{"formula": "Fr3InP2", "sg": "Ibam", "xc": "r2SCAN+rVV10", "5s-projected electron count per In site in the occupied bands": 1.1, "band center ε_5s − E_VBM of occupied In states [eV]": -5.33, "5p-projected electron count per In site in the occupied bands": 1.8, "3p-projected electron count per P site in the occupied bands": 4.3, "band center ε_3p − E_VBM of occupied P states [eV]": -1.12}